Calculated properties

## tetragonal TiVMnFe (space group P4mm)
r2SCAN results
remark: doubtful
density of states within about 0.2 eV of the Fermi level: 0.213 states/eV per atom

## cubic VPtSi (space group F-43m)
PW91 results
density of states within about 0.2 eV of the Fermi level: 0.761 states/eV per atom
mean Fermi velocity: 1.690 10⁵ m/s
spin polarisation near the Fermi level: 99.47 %
largest spin moment on one atom: 1.119 μB

## face-centered cubic Na
r2SCAN results
density of states within about 0.2 eV of the Fermi level: 0.444 states/eV per atom
mean Fermi velocity: 11.07 10⁵ m/s
Drude plasma energy (mean over directions): 6.144 eV
resistivity times mean free path, ρλ (mean over directions): 14.14 10⁻¹⁶ Ω m²
energy relative to the bcc structure: 1.76 meV/atom
experiment: Na (Im-3m): plasma energy 5.91 eV (from optical plasma edge, core polarisation neglected)

## hcp Pt
PBE results
density of states within about 0.2 eV of the Fermi level: 1.917 states/eV per atom
mean Fermi velocity: 3.689 10⁵ m/s